Computed values

Within B3LYP, ordered Al0.5Ga1.5PBi in C2 (remark: doubtful: it includes the strain energy of another functional's geometry) is found to have an enthalpy of mixing ΔH_mix from the I-42d end members Al2PBi and Ga2PBi of 1.418 meV atom⁻¹.